Computed values

When monoclinic lanthanum tin telluride (La<sub>2</sub>SnTe) (C2/c) is calculated with r2SCAN+rVV10, the magnetic moment is 0.00 μB/atom.
When monoclinic S1 Sc6 Se2 (P2<sub>1</sub>/c) is calculated with r2SCAN+rVV10, the bulk modulus is 77 GPa.
When SrCu4Au8 (I4/mmm) is calculated with r2SCAN, the volume is 17.0 Å³/atom.
We ran r2SCAN on the (010) surface plane of orthorhombic intermetallic Rh<sub>3</sub>Cd<sub>2</sub>Sn (Cmmm) and found that its work function is 4.45 eV.
We ran r2SCAN+rVV10 on the (11-1) surface of La2AlGe2 (C2/c) and found that its surface energy is 1.12 J/m2.
When hexagonal nickel monotelluride is calculated with r2SCAN+rVV10, the magnetic moment is 0.00 μB/atom.
We ran r2SCAN+rVV10 on Na24Er7SbBr48 (P-1) and found that its volume is 28.4 Å³/atom.
We ran r2SCAN on interstitial F in Hf4N5 (I4/m) and found that its binding energy of one added F atom is 1.30 eV, its volume that one added F atom takes up is 11.3 Å³ and its change of the cell's net moment with one F atom added is 0.00 μB.
We ran G0W0 with spin-orbit coupling on triclinic Rb1 Sb1 Se2 (P-1) and found that its computed band gap is 2.70 eV.
When hexagonal iron aluminum germanide (Fe<sub>3</sub>Al<sub>2</sub>Ge) (P6<sub>3</sub>/mmc) (double counting: fixed, kelvin: 600) is calculated with r2SCAN+DMFT at 600 K with a fixed double counting, paramagnetic, the paramagnet's gap by DMFT is 0.0 eV.
We ran G0W0 with spin-orbit coupling on monoclinic Cl3 Ge1 I1 (P2<sub>1</sub>/m) and found that its computed band gap is 5.67 eV.
We ran r2SCAN on the (02-21) surface plane of trigonal tantalum nickel silicide (TaNi<sub>15</sub>Si<sub>24</sub>) (P3m1) (ISPIN = 1) and found that its surface energy is 1.61 J/m2.
When trigonal potassium sodium iron oxide (K<sub>3</sub>NaFe<sub>2</sub>O<sub>8</sub>) (P-3m1) is calculated with r2SCAN+U, the magnetic moment is 0.00 μB/atom.
When monoclinic barium niobium nitride (Ba<sub>2</sub>NbN<sub>3</sub>) (C2/c) is calculated with DD-RSH-CAM with spin-orbit coupling, the computed band gap is 3.34 eV.
When the (101) surface plane of orthorhombic As1 S1 Sc3 (Pnma) is calculated with RPBE, the adsorption energy of H by RPBE is -1.08 eV, the adsorption energy of CH3 by RPBE is -0.18 eV and the adsorption energy of H less that of CH3 by RPBE is -0.90 eV.
When monoclinic Co1 Ge2 Mg1 O6 (C2/c) is calculated with HSE06, the computed band gap is 3.18 eV.
We ran r2SCAN on tetragonal barium rhodium tin oxide (Ba<sub>24</sub>RhSn<sub>7</sub>O<sub>40</sub>) (I-4) and found that its computed band gap is 0.86 eV.
When CaCd4O5 (P-6m2) is calculated with r2SCAN, the density-of-states mass of the electrons is 0.18 mₑ, the density-of-states mass of the holes is 2.66 mₑ, the electrons' least distance to the next band, among the states near their edge is 0.60 eV, the electron mass in the lightest direction is 0.17 mₑ, the electron mass in the heaviest direction is 0.26 mₑ and the distance from the electrons' edge to the other spin's is 0.00 eV.
We ran r2SCAN+rVV10 on the (001) surface plane of tetragonal barium hafnium oxide (Ba<sub>2</sub>HfO<sub>4</sub>) (I4/mmm) and found that its ionization potential is 3.88 eV.
When MgSiAsP (I212121) is calculated with r2SCAN, the density is 2.98 g/cm³, the energy above competing phases is 4 meV/atom and the cohesive energy is 3.63 eV/atom.
We ran r2SCAN on Ta18AgGe11 (C2) and found that its shear modulus is 96 GPa and its Young's modulus is 249 GPa.
We ran r2SCAN+rVV10 on PuNi2Ga (Pmma) and found that its formation energy is -0.42 eV/atom.
When monoclinic hafnium nickel silicide (HfNi<sub>3</sub>Si<sub>2</sub>) (C2/m) is calculated with r2SCAN, the shear modulus is 88 GPa and the Young's modulus is 229 GPa.
When TlCu3S3 (Pm-3n) is calculated with r2SCAN, the shear modulus is 9 GPa and the Young's modulus is 25 GPa.